[DFT (r2SCAN)] InP in F-43m, carbon on the indium sublattice at the In-core 90° Shockley partial dislocation, Burgers vector 1/6⟨112⟩, line along ⟨110⟩, glide plane (111), core structure: glide set, with the double-period reconstruction, one defect per 16.7 Å of line: nearest-neighbour distance of C in the bulk, charge state +1 = 1.99 Å, Löwdin partial charge of C in the bulk for the +1 charge state = -0.42 e